Relaxed structures from a DFT study of K on In's site in InAlP2 (P-4m2)

They can include metastable forms and reference structures, such as a clean host or a free molecule. Learned potentials proposed many of the starting structures, and made any amorphous part.

A periodic cell (Al12In11KP24, charge +1, atomic moments summing to 0.5 μB), relaxed in r2SCAN with forces of up to 0.11 eV/Å left:
48
Lattice="-4.0164 -8.0328 -5.6938 4.0164 -8.0328 5.6938 -8.0328 4.0164 5.6938" pbc="T T T"
P -3.968 -6.197 -4.103
Al -5.931 -6.042 -2.841
Al -2.044 -5.973 -2.812
P -5.984 -8.054 -1.564
P -1.955 -11.953 -1.456
P -1.988 -7.977 -1.528
P -6.028 -4.045 -1.512
P -2.004 -3.927 -1.517
In -7.947 -7.965 -0.001
In -3.996 -8.014 0.001
In -4.012 -4.008 0.032
In 0.004 -12.263 0.09
In -7.984 -3.976 0.122
P -0.112 -10.175 1.482
P -3.986 -10.04 1.517
P -3.977 -1.979 1.543
P -7.998 -6.008 1.6
P -3.993 -6.022 1.57
P -8.037 -1.971 1.645
P 0.051 -2.178 1.72
P 0.118 -6.503 1.981
Al 1.858 -10.044 2.701
Al -5.949 -9.938 2.822
Al -2.047 -10.093 2.876
Al -9.992 -5.985 2.906
Al -5.992 -6.013 2.887
Al -1.981 -2.062 2.883
Al -5.989 -2 2.857
Al -2.075 -6.093 2.974
P 1.265 -7.761 3.469
P -5.702 -12.019 3.958
P -2.181 -8.104 4.205
P -6.065 -8.009 4.187
P -2.042 -4.056 4.187
P -6.003 -4 4.167
P -5.964 -0.007 4.163
K 3.571 -8.263 5.183
In -7.979 0.182 5.645
In -0.158 -8 5.68
In -8.029 -4.139 5.671
In -4.022 -4.017 5.739
In -0.009 -4.032 5.687
In -4.122 -8.028 5.79
P 0.055 -6.032 7.246
P -3.915 -1.957 7.219
P -4.049 -5.985 7.328
Al -1.965 -6.062 8.512
Al -5.824 -1.705 8.517

A periodic cell (Al24In23KP48, charge +1, atomic moments summing to 0.5 μB), relaxed in r2SCAN:
96
Lattice="0 8.0328 11.3876 8.0328 -12.0491 0 8.0328 12.0491 0" pbc="T T T"
In 3.999 -4.018 0.002
In 8.029 -4.05 0.023
In 4.022 4.021 0.01
In 8.026 8.067 0.026
In 8.104 -8.125 0.127
In 7.902 -0.053 0.056
In 3.968 0.007 0.056
P 8.066 -10.188 1.538
P 12.089 -1.98 1.504
P 8.018 1.989 1.538
P 12.095 2.017 1.539
P 8.021 6.013 1.526
P 12.048 6.021 1.546
P 8.041 -6.043 1.579
P 8.03 -2.05 1.584
P 4.017 -2.022 1.568
P 3.994 2.021 1.578
P 4.017 6.035 1.552
P 8.066 9.97 1.657
Al 6.022 -6.046 2.849
Al 10.073 -2 2.829
Al 6.019 2.014 2.828
Al 10.048 2 2.789
Al 14.154 2.006 2.819
Al 6.021 6.025 2.839
Al 10.028 6.02 2.82
Al 10.047 -6.02 2.863
Al 6.018 -2.05 2.85
Al 1.953 2.022 2.85
Al 6.058 10.03 2.854
Al 10.048 10.014 2.868
P 10.058 -4.002 4.138
P 6.09 -0.023 4.13
P 10.093 0.016 4.101
P 14.083 0.001 4.131
P 6.023 4.003 4.127
P 9.996 3.991 4.075
P 14.049 3.999 4.137
P 6.023 -4.036 4.153
P 1.997 -0.028 4.18
P 2.01 4.02 4.165
P 5.995 8.018 4.151
P 10.028 8.011 4.151
In 4.059 0.222 5.55
In 11.998 3.891 5.598
In 8.018 -8.013 5.691
In 8.045 -4.011 5.678
In 12.089 -0.004 5.671
In 8.116 0.061 5.66
In 4.028 3.979 5.679
In 8.028 4.024 5.671
In 12.03 7.907 5.651
In 4.009 8.005 5.714
In 8.008 8.028 5.684
In 8.012 12.055 5.728
P 11.888 5.877 7.134
P 8.144 -1.958 7.178
P 8.055 2.034 7.239
P 12.048 1.979 7.248
P 4.011 5.966 7.227
P 7.972 6.018 7.226
P 4.067 10.046 7.218
P 8.038 10.027 7.249
P 7.985 -5.995 7.257
P 4.035 1.975 7.313
P 8.023 14.081 7.25
P 12.147 9.572 7.632
Al 13.884 6.011 8.332
Al 10.117 -1.96 8.516
Al 6.234 -1.693 8.485
Al 2.009 5.982 8.506
Al 9.949 5.967 8.536
Al 6.017 14.107 8.549
Al 10.048 1.994 8.555
Al 6.08 2.065 8.568
Al 5.99 6.037 8.552
Al 9.954 9.964 8.648
Al 6.033 10.059 8.557
Al 10.008 14.031 8.56
P 13.284 8.321 9.116
P 2.216 8.03 9.654
P 1.992 3.999 9.835
P 14.05 4.12 9.816
P 5.962 8.044 9.842
P 10.045 12.019 9.845
P 6.02 12.081 9.834
P 10.042 -0.002 9.859
P 6.106 0.123 9.921
P 10.025 3.991 9.852
P 6.02 4.051 9.859
P 9.862 7.946 9.875
K 15.567 7.818 10.833
In 12.049 4.021 11.378
In 11.883 8.081 11.358
In 8.02 12.033 11.38
In 12.061 12.051 11.381

A periodic cell (Al12In11KP24, charge -1, atomic moments summing to 0.5 μB), relaxed in r2SCAN:
48
Lattice="-4.0164 -8.0328 -5.6938 4.0164 -8.0328 5.6938 -8.0328 4.0164 5.6938" pbc="T T T"
Al -6.008 -5.94 -2.836
Al -2.032 -5.923 -2.825
P -6.032 -7.987 -1.562
P -2 -7.98 -1.577
P -1.976 -12.101 -1.52
P -6.059 -3.953 -1.519
P -2.021 -3.917 -1.529
In -8.12 -3.932 -0.059
In -4.006 -12.046 0.012
In -0.013 -8.052 0.001
In -8.046 -7.991 -0.012
In -4.004 -7.993 -0.034
In -4.037 -3.971 -0.002
K -0.006 -0.412 0.25
P -0.031 -10.074 1.493
P -4.01 -9.99 1.493
P -8.064 -5.963 1.52
P -4.038 -5.991 1.531
P -0.04 -6.022 1.508
P -4.037 -1.95 1.535
P -8.064 -1.959 1.554
P 0.005 -13.984 1.681
P -0.011 -2.556 2.028
Al -6.01 -10.021 2.794
Al -2.018 -10.021 2.819
Al 1.956 -9.973 2.799
Al -6.052 -5.985 2.821
Al -2.039 -6.022 2.833
Al 1.971 -6.035 2.81
Al -6.051 -1.955 2.828
Al -9.952 -6.049 2.967
Al -2.126 -2.025 2.956
P -5.99 -11.991 3.996
P 1.958 -8.004 4
P -6.049 -8.002 4.095
P -2.042 -8.023 4.125
P -6.048 -3.976 4.118
P -6.026 0.069 4.112
P -2.056 -4.05 4.2
In 0.048 -7.992 5.594
In -8.038 -0.028 5.644
In -8.008 -8.133 5.718
In -4.047 -8.002 5.664
In -4.08 -4.004 5.732
P -4.034 -6.019 7.237
P 0.033 -6.037 7.211
P -4.042 -1.957 7.218
Al -1.976 -5.936 8.486

A periodic cell (Al12In11KP24, charge +2, net moment 2 μB), relaxed in HSE06 with forces of up to 0.11 eV/Å left:
48
Lattice="-4.0164 -8.0328 -5.6938 4.0164 -8.0328 5.6938 -8.0328 4.0164 5.6938" pbc="T T T"
P -4.044 -6.286 -4.16
Al -2.069 -10.045 -2.76
Al -5.966 -6.125 -2.837
Al -2.125 -6.073 -2.824
P -2.039 -12.071 -1.504
P -6.153 -8.104 -1.485
P -2.077 -8.071 -1.452
P -5.931 -4.151 -1.476
P -2.053 -4.063 -1.52
In -4.142 -7.903 -0.043
In -0.061 -3.99 -0.016
In -7.941 -3.917 -0.01
In -0.097 -12.242 0.119
In -0.066 -8.066 0.072
In -3.984 -4.122 0.1
P -0.099 -10.123 1.546
P -0.133 -6.001 1.543
P -8.172 -5.929 1.531
P -4.096 -2.11 1.623
P -8.137 -1.973 1.579
P -4.115 -6.112 1.689
P -0.1 -2.151 1.762
P -4.167 -10.519 1.946
Al 1.927 -10.177 2.782
Al -6.302 -9.706 2.813
Al 1.861 -5.951 2.807
Al -2.075 -6.096 2.927
Al -6.191 -5.915 2.889
Al -6.131 -1.931 2.871
Al -1.986 -10.17 2.988
Al -2.129 -2.093 2.957
P -5.33 -11.744 3.435
P 1.621 -8.081 3.85
P -6.099 0.152 4.112
P -2.076 -8.118 4.192
P -6.164 -7.876 4.232
P -2.108 -4.1 4.224
P -6.134 -3.923 4.182
In -0.049 -8.203 5.727
In -4.098 -8.02 5.712
In -0.042 -4.156 5.665
In -4.132 -4.01 5.722
In -4.157 0.092 5.706
P 0.111 -6.174 7.164
P -4.197 -1.946 7.197
P -4.055 -6 7.264
Al -1.905 -6.008 8.313
K -3.676 -4.374 10.741

A periodic cell (Al12In11KP24, charge +1, net moment 1 μB), relaxed in HSE06:
48
Lattice="-4.0164 -8.0328 -5.6938 4.0164 -8.0328 5.6938 -8.0328 4.0164 5.6938" pbc="T T T"
P -3.961 -6.247 -4.137
Al -5.9 -6.091 -2.86
Al -2.065 -6.011 -2.808
Al -1.978 -10.056 -2.717
P -1.945 -12.099 -1.51
P -6.081 -8.072 -1.491
P -2.003 -8.046 -1.451
P -5.83 -4.112 -1.495
P -1.978 -3.996 -1.529
K -11.255 -4.468 -0.319
In -8.105 -7.922 0.006
In -4.073 -7.893 -0.039
In -7.817 -3.87 -0.023
In -0.016 -12.211 0.144
In 0.01 -8.055 0.09
In -3.892 -4.075 0.104
P -8.109 -5.896 1.517
P 0.006 -10.104 1.556
P -0.034 -6.004 1.568
P -4.03 -2.034 1.587
P -8.068 -1.939 1.572
P -4.047 -6.083 1.677
P -4.085 -10.48 1.924
P -0.039 -2.283 1.86
Al -6.264 -9.703 2.81
Al 2.003 -9.997 2.868
Al -1.997 -6.086 2.915
Al 1.948 -6.083 2.888
Al -6.121 -5.895 2.885
Al -6.053 -1.896 2.857
Al -1.896 -10.125 2.964
Al -2.106 -2.077 2.971
P -5.239 -11.711 3.405
P 2.154 -8.051 4.116
P -6.032 0.189 4.108
P -1.964 -8.094 4.191
P -6.091 -7.864 4.218
P -2.03 -4.089 4.228
P -6.066 -3.895 4.171
In 0.174 -8.162 5.598
In -4.001 -7.988 5.683
In 0.053 -4.146 5.665
In -4.059 -3.99 5.721
In -8.028 -0.01 5.678
P 0.167 -6.178 7.15
P -4.005 -5.987 7.244
P -4.15 -1.918 7.183
Al -1.859 -5.977 8.279

A periodic cell (Al12In11KP24, net moment 2 μB), relaxed in HSE06:
48
Lattice="-4.0164 -8.0328 -5.6938 4.0164 -8.0328 5.6938 -8.0328 4.0164 5.6938" pbc="T T T"
Al -6.068 -5.998 -2.737
P -1.991 -12.112 -1.545
P -1.97 -8.061 -1.541
P -5.997 -8.05 -1.542
P -6.053 -3.99 -1.476
P -1.958 -3.987 -1.481
In -8.011 -8.032 -0.005
In -3.98 -8.021 -0.016
In -8.135 -4.021 -0.012
In -4.005 -4.017 0.013
P -0.011 -10.101 1.492
P -3.976 -10.042 1.493
P -8.025 -6.029 1.544
P -3.999 -6.03 1.542
P -0.02 -6.006 1.49
P -7.995 -2.017 1.546
P -3.964 -2.027 1.571
P 0.042 -2.046 1.669
P 0.065 -13.662 1.909
Al -5.958 -10.119 2.818
Al -2.008 -10.082 2.831
Al -6.016 -6.035 2.828
Al -1.998 -6.03 2.846
Al -10.021 -6.068 2.863
Al -1.939 -2.064 2.886
Al -5.991 -2.013 2.854
Al -9.894 -1.994 2.963
P 1.546 -8.065 3.723
P -6.037 -12.067 4.08
P -5.991 -8.074 4.094
P -2.035 -8.061 4.116
P -6.011 -4.034 4.14
P -5.995 0.006 4.132
P -2.02 -4.061 4.185
In -7.995 -8.065 5.606
In -4.024 -8.053 5.686
In -0.069 -8.078 5.708
K 3.595 -7.749 5.701
In -8.008 -4.029 5.695
In -4.027 -4.044 5.71
In 0.015 -4.039 5.685
In -7.965 0.107 5.727
P -3.977 -6.056 7.231
P 0.058 -6.058 7.211
P -3.975 -2.016 7.217
Al -6.017 -6.147 8.431
Al -6.026 -1.949 8.409
Al -1.947 -6.001 8.54

A periodic cell (Al12In11KP24, charge -1, net moment 1 μB), relaxed in HSE06:
48
Lattice="-4.0164 -8.0328 -5.6938 4.0164 -8.0328 5.6938 -8.0328 4.0164 5.6938" pbc="T T T"
Al -2.036 -10.133 -2.824
Al -6.154 -5.996 -2.746
Al -1.916 -5.982 -2.708
P -2.017 -12.158 -1.553
P -6.046 -8.058 -1.555
P -1.998 -8.071 -1.568
P -6.065 -3.982 -1.482
P -1.98 -3.955 -1.491
In -4.013 -8.033 -0.041
In -0.01 -8.016 0.004
In -8.147 -4.045 -0.028
In -4.017 -4.02 0.016
K 0.008 -15.637 0.258
P -0.037 -10.05 1.504
P -4.014 -10.048 1.473
P -8.07 -6.059 1.535
P -4.04 -6.051 1.536
P -0.044 -5.989 1.488
P -8.06 -2.034 1.542
P -4.017 -2.012 1.548
P 0 -2.064 1.679
P -0.011 -13.483 2.04
Al -6.01 -10.146 2.783
Al -2.041 -10.061 2.819
Al -6.06 -6.075 2.825
Al -2.02 -6.056 2.83
Al 1.95 -6.118 2.789
Al -6.033 -2.045 2.833
Al -1.998 -2.077 2.862
P -5.987 -12.122 3.999
P 1.991 -8.086 4.005
P -6.042 -8.116 4.098
P -2.038 -8.067 4.125
P -6.05 -4.063 4.125
P -6.044 -0.027 4.112
P -2.049 -4.077 4.167
In 0.067 -8.109 5.574
In -8.048 -8 5.635
In -4.04 -8.07 5.661
In -4.051 -4.077 5.698
In -0.011 -4.069 5.68
In -4.048 -0.042 5.68
In -8.004 0.108 5.729
P -4.031 -6.09 7.219
P 0.016 -6.123 7.164
P -4.04 -2.051 7.212
Al -1.982 -6.06 8.481
Al -6.054 -6.028 8.497

A periodic cell (Al12In11KP24, charge -2), relaxed in HSE06:
48
Lattice="-4.0164 -8.0328 -5.6938 4.0164 -8.0328 5.6938 -8.0328 4.0164 5.6938" pbc="T T T"
Al -1.985 -10.095 -2.76
Al -5.993 -5.972 -2.808
Al -1.991 -5.954 -2.769
P -1.959 -8.02 -1.554
P -1.959 -12.126 -1.516
P -6.025 -8.016 -1.538
P -6.028 -3.973 -1.492
P -1.958 -3.938 -1.5
In 0.012 -12.178 0.037
In 0.003 -8.053 0.032
In -8.025 -8.02 0.008
In -3.979 -8 -0.046
In -8.07 -3.976 -0.009
In -3.989 -3.994 0
In 0.023 -3.953 0.041
K 0.018 -0.124 0.038
P -0.031 -10.101 1.477
P -3.982 -10.005 1.471
P -4.026 -6.014 1.543
P -0.04 -6.011 1.488
P -8.052 -6.002 1.551
P -8.04 -1.986 1.575
P -3.997 -1.993 1.559
P 0.041 -13.94 1.768
P 0.016 -2.283 1.864
Al -5.972 -10.051 2.787
Al -2.005 -10.048 2.825
Al 1.955 -10.035 2.791
Al -6.04 -6.023 2.844
Al -2.013 -6.027 2.843
Al 1.955 -6.042 2.794
Al -6.015 -1.984 2.85
Al -2.01 -2.048 2.921
P -5.826 -12.046 3.928
P 1.859 -8.041 3.923
P -6.035 -8.049 4.123
P -2.028 -8.042 4.131
P -6.031 -4.01 4.144
P -6.015 0.033 4.145
P -2.06 -4.06 4.208
In 0.052 -8.051 5.616
In -4.027 -8.041 5.674
In -4.049 -4.044 5.742
In 0.018 -4.032 5.676
P -4.019 -6.06 7.249
P 0.071 -6.067 7.187
P -4.021 -1.998 7.234
Al -1.934 -6.011 8.476

A periodic cell (Al12In11KP24, charge +3, net moment 1 μB), relaxed in HSE06 with forces of up to 0.13 eV/Å left:
48
Lattice="-4.0164 -8.0328 -5.6938 4.0164 -8.0328 5.6938 -8.0328 4.0164 5.6938" pbc="T T T"
Al -6.141 -6.033 -2.747
P -2.014 -11.665 -1.654
P -6.009 -8.042 -1.486
P -1.966 -7.98 -1.499
P -5.842 -4.025 -1.531
P -1.899 -4.031 -1.407
In -3.96 -11.927 -0.05
In -3.987 -7.909 0.019
In -7.872 -4.181 -0.042
In -7.991 -8.127 0.081
In -3.96 -4 0.11
In 0.126 -3.926 0.283
P -0.847 -14.27 0.936
P 0.001 -1.709 1.438
P -0.041 -10.108 1.516
P -3.922 -9.938 1.507
P -7.915 -2.109 1.46
P -7.992 -6.084 1.553
P 0.036 -6.067 1.647
P -3.966 -5.992 1.636
P -3.924 -2.015 1.696
Al -5.921 -10.136 2.727
Al -10.068 -5.782 2.678
Al -1.992 -10.079 2.883
Al -6.005 -6.143 2.867
Al -1.966 -5.99 2.923
Al 1.974 -5.689 2.947
Al -5.976 -2.182 2.888
Al -1.828 -1.982 2.889
Al -9.462 -2.003 3.18
P -5.427 -12.396 3.602
P -6.02 -8.2 4.13
P -1.938 -8.043 4.154
P -6.001 -4.16 4.175
P -1.99 -3.988 4.197
P -6.038 -0.269 4.288
P 1.603 -6.513 5.224
In -3.994 -8.153 5.595
In -8.1 -8.052 5.553
In -7.954 -4.017 5.736
In -4.008 -4.019 5.702
In -0.181 -8.088 5.922
P -4.061 -6.135 7.166
P -4.05 -2.117 7.379
P -0.254 -5.451 7.72
Al -6.077 -6.719 8.112
Al -2.199 -6.492 8.558
K -4.386 -4.533 10.074

A periodic cell (Al12In11KP24), relaxed in HSE06 with forces of up to 0.11 eV/Å left:
48
Lattice="-4.0164 -8.0328 -5.6938 4.0164 -8.0328 5.6938 -8.0328 4.0164 5.6938" pbc="T T T"
P -4.026 -6.149 -4.075
Al -5.988 -5.897 -2.852
Al -2.079 -5.961 -2.845
Al -2.005 -10.181 -2.603
P -1.997 -8.032 -1.584
P -1.865 -12.21 -1.465
P -6.084 -7.855 -1.473
P -6.05 -3.925 -1.52
P -2.011 -3.947 -1.533
In -8.132 -3.913 -0.079
In -3.989 -7.978 -0.038
In -8.122 -7.908 0.019
In -0.088 -4.195 0.049
In -4.033 -3.949 -0.01
In -3.87 -12.07 0.066
P 0.051 -10.143 1.497
P -3.941 -9.981 1.472
P 0.068 -6.204 1.501
P -4.032 -5.974 1.518
P -8.118 -1.928 1.523
P -4.169 -1.891 1.492
P -8.177 -5.92 1.565
P -0.345 -2.787 2.336
Al -1.963 -6.088 2.729
Al -5.931 -10.007 2.773
Al -1.952 -10.009 2.807
Al -6.072 -6.003 2.79
Al -6.141 -1.866 2.822
Al -2.333 -1.726 2.904
P -1.585 -3.936 3.813
P -6.025 -11.944 3.998
P -6.006 -3.953 4.03
P 2.19 -8.063 4.144
P -6.01 -8.004 4.081
P -1.969 -8.005 4.107
P -6.118 0.138 4.174
In 0.131 -7.967 5.542
In -3.996 -7.994 5.615
In -7.998 -4.16 5.635
In -4.166 -3.922 5.737
In -7.903 -8.239 5.769
K -7.742 3.241 6.096
P 0.042 -6.064 7.218
P -3.96 -5.982 7.154
P -3.967 -1.914 7.192
Al -6.004 -5.943 8.513
Al -1.96 -5.886 8.49
Al -5.962 -2.128 8.553

A periodic cell (Al12In11KP24, charge +2, net moment 2 μB), relaxed in DD-RSH-CAM:
48
Lattice="-4.0164 -8.0328 -5.6938 4.0164 -8.0328 5.6938 -8.0328 4.0164 5.6938" pbc="T T T"
P -4.044 -6.3 -4.16
Al -2.075 -10.043 -2.763
Al -5.965 -6.129 -2.836
Al -2.127 -6.077 -2.824
P -2.036 -12.068 -1.512
P -6.151 -8.107 -1.489
P -2.079 -8.073 -1.455
P -5.932 -4.153 -1.482
P -2.054 -4.066 -1.527
In -4.143 -7.92 -0.034
In -0.061 -3.984 -0.014
In -7.946 -3.917 -0.011
In -0.097 -12.247 0.119
In -0.066 -8.067 0.073
In -3.983 -4.126 0.102
P -0.133 -6 1.549
P -8.175 -5.928 1.536
P -0.098 -10.127 1.552
P -4.096 -2.112 1.631
P -8.139 -1.973 1.586
P -4.116 -6.119 1.696
P -0.102 -2.132 1.755
P -4.171 -10.515 1.952
Al 1.93 -10.177 2.785
Al -6.306 -9.702 2.816
Al 1.862 -5.952 2.81
Al -2.075 -6.098 2.927
Al -6.192 -5.912 2.887
Al -6.133 -1.929 2.871
Al -1.987 -10.171 2.988
Al -2.125 -2.092 2.954
P -5.336 -11.741 3.431
P 1.631 -8.08 3.848
P -6.1 0.155 4.106
P -2.072 -8.119 4.187
P -6.165 -7.87 4.229
P -2.109 -4.099 4.217
P -6.135 -3.92 4.176
In -0.042 -8.206 5.728
In -4.096 -8.019 5.712
In -0.04 -4.15 5.663
In -4.132 -4.01 5.721
In -4.157 0.093 5.705
P 0.114 -6.172 7.168
P -4.199 -1.946 7.201
P -4.053 -5.998 7.273
Al -1.903 -6.005 8.314
K -3.673 -4.37 10.736

A periodic cell (Al12In11KP24, charge +1, net moment 1 μB), relaxed in DD-RSH-CAM:
48
Lattice="-4.0164 -8.0328 -5.6938 4.0164 -8.0328 5.6938 -8.0328 4.0164 5.6938" pbc="T T T"
P -3.962 -6.265 -4.137
Al -5.9 -6.097 -2.857
Al -2.068 -6.018 -2.804
Al -1.984 -10.053 -2.72
P -1.943 -12.099 -1.52
P -6.081 -8.075 -1.492
P -2.007 -8.05 -1.45
P -5.827 -4.115 -1.503
P -1.979 -3.999 -1.536
K -11.239 -4.471 -0.326
In -8.108 -7.919 0.006
In -4.076 -7.918 -0.022
In -7.817 -3.868 -0.025
In -0.017 -12.218 0.143
In 0.01 -8.056 0.089
In -3.892 -4.082 0.106
P -8.113 -5.893 1.523
P 0.008 -10.108 1.562
P -0.035 -6.003 1.575
P -4.034 -2.036 1.593
P -8.072 -1.939 1.58
P -4.05 -6.089 1.686
P -4.084 -10.471 1.925
P -0.043 -2.259 1.856
Al -6.267 -9.698 2.808
Al 2.006 -9.998 2.871
Al -1.998 -6.088 2.915
Al 1.947 -6.085 2.89
Al -6.125 -5.89 2.884
Al -6.056 -1.891 2.857
Al -1.895 -10.125 2.964
Al -2.107 -2.075 2.97
P -5.242 -11.705 3.396
P 2.172 -8.051 4.119
P -6.035 0.195 4.101
P -1.959 -8.095 4.187
P -6.091 -7.858 4.214
P -2.029 -4.089 4.22
P -6.067 -3.891 4.165
In 0.181 -8.165 5.598
In -4 -7.988 5.683
In 0.055 -4.143 5.663
In -4.058 -3.988 5.72
In -8.03 -0.002 5.682
P 0.17 -6.178 7.155
P -4.005 -5.985 7.25
P -4.154 -1.916 7.188
Al -1.857 -5.973 8.276

A periodic cell (Al12In11KP24, net moment 2 μB), relaxed in DD-RSH-CAM:
48
Lattice="-4.0164 -8.0328 -5.6938 4.0164 -8.0328 5.6938 -8.0328 4.0164 5.6938" pbc="T T T"
Al -6.03 -5.978 -2.759
P -1.969 -12.103 -1.533
P -5.992 -8.031 -1.547
P -1.954 -8.04 -1.541
P -6.062 -3.978 -1.484
P -1.966 -3.97 -1.504
In -3.993 -12.06 -0.003
In -8.005 -8.019 -0.003
In -3.972 -8.023 -0.013
In -8.16 -4.004 -0.025
In -4.012 -4.008 0.001
P -0.01 -10.101 1.505
P -3.987 -10.033 1.511
P -8.003 -6.01 1.543
P -4 -6.02 1.541
P -0.01 -5.988 1.494
P -7.996 -2.01 1.552
P -3.964 -2.006 1.557
P 0.065 -13.8 1.841
P 0.065 -2.182 1.777
Al -5.972 -10.118 2.837
Al -2.009 -10.071 2.832
Al -6.005 -6.029 2.836
Al -1.999 -6.014 2.833
Al -5.988 -1.999 2.843
Al -9.949 -6.054 2.904
Al -9.924 -1.982 2.935
Al -1.982 -2.046 2.915
P 1.539 -8.041 3.685
P -6.108 -12.058 4.115
P -5.998 -8.067 4.089
P -2.053 -8.042 4.097
P -6.002 -4.018 4.126
P -5.975 0.024 4.109
P -2.017 -4.055 4.183
In -7.98 -8.117 5.647
In -4.033 -8.046 5.684
In -0.082 -8.049 5.678
K 3.499 -7.97 5.746
In -7.991 -4.027 5.7
In -4.026 -4.039 5.712
In -7.962 0.092 5.671
P 0.066 -6.051 7.217
P -3.965 -6.047 7.239
P -3.968 -2.006 7.216
Al -6.01 -6.123 8.427
Al -6.01 -1.931 8.412
Al -1.937 -5.971 8.54

A periodic cell (Al12In11KP24, charge -1, net moment 1 μB), relaxed in DD-RSH-CAM with forces of up to 0.10 eV/Å left:
48
Lattice="-4.0164 -8.0328 -5.6938 4.0164 -8.0328 5.6938 -8.0328 4.0164 5.6938" pbc="T T T"
Al -2.037 -10.133 -2.825
Al -6.154 -5.999 -2.748
Al -1.917 -5.984 -2.709
P -2.018 -12.159 -1.561
P -6.046 -8.059 -1.562
P -1.997 -8.072 -1.575
P -6.067 -3.984 -1.489
P -1.979 -3.955 -1.497
In -4.012 -8.033 -0.041
In -0.011 -8.016 0.005
In -8.152 -4.045 -0.028
In -4.017 -4.021 0.014
K 0.01 -15.63 0.264
P -0.037 -10.054 1.509
P -4.016 -10.047 1.48
P -8.071 -6.059 1.54
P -4.04 -6.051 1.542
P -0.043 -5.986 1.492
P -8.059 -2.035 1.546
P -4.016 -2.012 1.552
P -0.001 -2.05 1.678
P -0.012 -13.483 2.048
Al -6.012 -10.149 2.785
Al -2.041 -10.062 2.819
Al 1.979 -10.043 2.805
Al -6.06 -6.075 2.825
Al -2.02 -6.056 2.831
Al 1.95 -6.121 2.791
Al -6.032 -2.045 2.833
Al -1.997 -2.077 2.861
P -6.002 -12.122 4.001
P 2.009 -8.086 4.008
P -6.04 -8.117 4.091
P -2.035 -8.068 4.12
P -6.05 -4.063 4.119
P -6.044 -0.027 4.105
P -2.05 -4.076 4.161
In 0.073 -8.109 5.572
In -8.048 -8.006 5.633
In -4.039 -8.07 5.661
In -4.051 -4.077 5.699
In -0.011 -4.069 5.68
In -4.047 -0.042 5.68
In -8.003 0.113 5.728
P -4.032 -6.09 7.226
P 0.013 -6.125 7.168
P -4.041 -2.052 7.219
Al -1.984 -6.059 8.482

A periodic cell (Al12In11KP24, charge -2), relaxed in DD-RSH-CAM:
48
Lattice="-4.0164 -8.0328 -5.6938 4.0164 -8.0328 5.6938 -8.0328 4.0164 5.6938" pbc="T T T"
Al -1.985 -10.092 -2.76
Al -5.993 -5.972 -2.809
Al -1.992 -5.954 -2.769
P -1.957 -8.019 -1.56
P -1.959 -12.126 -1.523
P -6.024 -8.014 -1.544
P -6.031 -3.973 -1.496
P -1.957 -3.938 -1.507
In 0.012 -12.184 0.036
In 0.003 -8.054 0.033
In -8.024 -8.02 0.007
In -3.978 -8 -0.047
In -8.074 -3.975 -0.009
In -3.989 -3.994 -0.001
In 0.024 -3.949 0.04
K 0.019 -0.126 0.039
P -0.031 -10.106 1.482
P -3.983 -10.005 1.477
P -4.026 -6.014 1.549
P -0.04 -6.008 1.492
P -8.052 -6.001 1.556
P -8.041 -1.986 1.58
P -3.998 -1.993 1.564
P 0.04 -13.952 1.769
P 0.016 -2.275 1.867
Al -5.974 -10.051 2.788
Al -2.005 -10.048 2.825
Al 1.955 -10.034 2.792
Al -6.04 -6.023 2.844
Al -2.013 -6.027 2.844
Al 1.956 -6.042 2.795
Al -6.015 -1.984 2.851
Al -2.011 -2.046 2.921
P -5.836 -12.046 3.927
P 1.873 -8.041 3.923
P -6.036 -8.049 4.117
P -2.026 -8.042 4.126
P -6.032 -4.009 4.138
P -6.015 0.034 4.139
P -2.061 -4.059 4.201
In 0.057 -8.052 5.615
In -4.027 -8.04 5.673
In -4.05 -4.045 5.742
In 0.017 -4.031 5.676
P 0.071 -6.068 7.192
P -4.021 -1.999 7.24
P -4.019 -6.061 7.257
Al -1.934 -6.01 8.477

A periodic cell (Al12In11KP24, charge +3, net moment 1 μB), relaxed in DD-RSH-CAM with forces of up to 0.10 eV/Å left:
48
Lattice="-4.0164 -8.0328 -5.6938 4.0164 -8.0328 5.6938 -8.0328 4.0164 5.6938" pbc="T T T"
Al -6.141 -6.035 -2.753
P -2.01 -11.66 -1.663
P -6.009 -8.042 -1.494
P -1.969 -7.978 -1.509
P -5.841 -4.028 -1.539
P -1.897 -4.032 -1.407
In -3.955 -11.936 -0.052
In -3.987 -7.908 0.019
In -7.876 -4.18 -0.044
In -3.961 -3.998 0.111
In 0.127 -3.919 0.29
P -0.839 -14.285 0.939
P 0 -1.684 1.431
P -0.043 -10.107 1.524
P -3.924 -9.943 1.51
P -7.914 -2.106 1.461
P -7.992 -6.086 1.557
P -3.966 -5.992 1.644
P 0.039 -6.068 1.655
P -3.922 -2.014 1.706
Al -5.921 -10.14 2.729
Al -10.07 -5.778 2.671
Al -1.994 -10.08 2.884
Al -6.006 -6.147 2.868
Al -1.964 -5.989 2.925
Al -5.977 -2.184 2.887
Al -1.822 -1.98 2.886
Al 1.976 -5.688 2.952
Al -9.465 -2 3.175
P -5.437 -12.401 3.6
P -6.02 -8.203 4.125
P -1.933 -8.043 4.147
P -6.001 -4.162 4.168
P -1.987 -3.985 4.19
P -6.041 -0.275 4.287
P 1.609 -6.511 5.225
In -8.098 -8.056 5.558
In -3.992 -8.148 5.593
In -7.956 -4.017 5.734
In -4.007 -4.017 5.701
In -3.974 -0.099 5.775
In -0.184 -8.083 5.929
P -4.065 -6.131 7.173
P -4.051 -2.121 7.388
P -0.259 -5.454 7.725
Al -6.078 -6.716 8.117
Al -2.204 -6.498 8.56
K -4.387 -4.53 10.068
